Computed values

With r2SCAN meta-GGA, we obtain for Sc2BC2 [I4/mmm, No. 139] a ρλ along the c-axis of 10.54 10⁻¹⁶ Ω m².

With r2SCAN meta-GGA, we obtain for tetragonal BaNi2As2 [I4/mmm] a ρλ along the c-axis of 27.15 10⁻¹⁶ Ω m².

Calculations on Sc2Si [P63/mmc, No. 194] (with the lattice vectors of Sc2Al) with DFT (PBEsol) yield a ρλ along the c-axis of 6.205 10⁻¹⁶ Ω m².

Calculations on TaMoCO [P3m1] with DFT (PBEsol) yield a ρλ along the c-axis of 25.43 10⁻¹⁶ Ω m², a ν_VRH of 0.333, a longitudinal sound speed in the polycrystalline material of 5.875 km/s, a v_t (polycrystal) of 2.939 km/s and a θ_D from the mean sound velocity of 445.5 K.

With DFT (PBEsol), we obtain for HfZrC2 [P4/mmm, No. 123] (with the lattice vectors of HfTaC2) a ρλ along the c-axis of 28.85 10⁻¹⁶ Ω m².

Calculations on Ta2Si [I4/mcm, No. 140] with DFT (PBEsol) yield a ρλ along the c-axis of 15.89 10⁻¹⁶ Ω m².

With DFT (PBEsol), we obtain for epsilon-Ti2N (+2.4% equibiaxial strain in (001)) a ρλ along the c-axis of 7.818 10⁻¹⁶ Ω m², a ΔE vs. the undeformed cell of 19.51 meV per atom and an average in-plane normal stress (+ tensile, − compressive) of 10.35 GPa.

Calculations on NiAs-type VP with r2SCAN meta-GGA yield a ρλ along the c-axis of 12.66 10⁻¹⁶ Ω m².

Calculations on Si2N [P42/mnm, No. 136] with r2SCAN meta-GGA yield a ρλ along the c-axis of 11.53 10⁻¹⁶ Ω m².

With DFT-LDA, we obtain for Be [P63/mmc, No. 194] (at p = 10 GPa) a ρλ along the c-axis of 25.17 10⁻¹⁶ Ω m².

Calculations on hexagonal close-packed Zn with DFT (PBEsol) yield a ρλ along the c-axis of 7.317 10⁻¹⁶ Ω m².

Calculations on Ta2NbN3 [P-62m, No. 189] with r2SCAN meta-GGA yield a ρλ along the c-axis of 37.24 10⁻¹⁶ Ω m².

With vdW-DF-cx, we obtain for hexagonal HfB2 a ρλ along the c-axis of 23.68 10⁻¹⁶ Ω m².

With DFT (PBEsol), we obtain for NaZnSb [P4/nmm, No. 129] a ρλ along the c-axis of 376.1 10⁻¹⁶ Ω m².

With DFT (PBEsol), we obtain for CaCu5-type LaCu5 a ρλ along the c-axis of 6.816 10⁻¹⁶ Ω m².

Calculations on OsO2 [P42/mnm] (+3% biaxial strain in the (001) plane) with DFT (PBEsol) yield a ρλ along the c-axis of 11.05 10⁻¹⁶ Ω m², a ΔE vs. the undeformed cell of 25.61 meV per atom and an average in-plane normal stress (+ tensile, − compressive) of 11.40 GPa.

With r2SCAN meta-GGA, we obtain for Nb3Ru2Al [P4/mmm, No. 123] a ρλ along the c-axis of 34.26 10⁻¹⁶ Ω m².

Calculations on NaAlSi [P4/nmm, No. 129] with DFT (PBEsol) yield a ρλ along the c-axis of 582.8 10⁻¹⁶ Ω m².

With DFT (PBEsol), we obtain for Ni3Si [Pm-3m] (+1.6% uniaxial strain along [111], other dimensions held) a ρλ along the c-axis of 25.71 10⁻¹⁶ Ω m², a ΔE vs. the undeformed cell of 3.493 meV per atom and a σ_uniaxial (tensile > 0) of 6.556 GPa.

Calculations on Ni2Ga3 [P-3m1] (+1% biaxial strain in the (0001) plane) with r2SCAN meta-GGA yield a ρλ along the c-axis of 18.46 10⁻¹⁶ Ω m² and an average in-plane normal stress (+ tensile, − compressive) of 2.809 GPa.

With DFT (PBEsol), we obtain for AuPd2AgSn2 [P-3m1, No. 164] (with the lattice vectors of AuPd2InSn2) a ρλ along the c-axis of 13.63 10⁻¹⁶ Ω m².

With DFT (PBEsol), we obtain for rock-salt LaSb [Fm-3m] (-1% biaxial strain in the (001) plane) a ρλ along the c-axis of 91.49 10⁻¹⁶ Ω m², a ΔE vs. the undeformed cell of 3.342 meV per atom and an average in-plane normal stress (+ tensile, − compressive) of -1.644 GPa.

With r2SCAN meta-GGA, we obtain for TiMoSi [P3m1, No. 156] a ρλ along the c-axis of 25.33 10⁻¹⁶ Ω m².

With DFT (PBEsol), we obtain for ZrTaC2 [P4/mmm, No. 123] (superlattice period 1 + 1) a ρλ along the c-axis of 9.441 10⁻¹⁶ Ω m².